* GaPt3O8 (R-3m): BEEF-vdW density of electronic states g(E) within roughly 0.4 eV on either side of the Fermi level 0.612 states/eV per atom
* Ti6TaAlC4 (P-6m2), neutral C vacancy (site 2 of 2), 48-atom cell: GGA-PBEsol density of electronic states g(E) within roughly 0.4 eV on either side of the Fermi level 0.512 states/eV per atom
* awaruite (FeNi3), Ta dopant on a Ni site, 1 in every 24 substituted: HSE06 hybrid DFT density of electronic states g(E) within roughly 0.4 eV on either side of the Fermi level 0.268 states/eV per atom, spin polarization ratio near the Fermi energy -7.83 %, maximum spin magnetic moment on a single atom 3.488 μ_B
* RhLaSr2 (Cm), neutral Rh vacancy, supercell of 36 atoms: r2SCAN+SOC density of electronic states g(E) within roughly 0.4 eV on either side of the Fermi level 0.851 states/eV per atom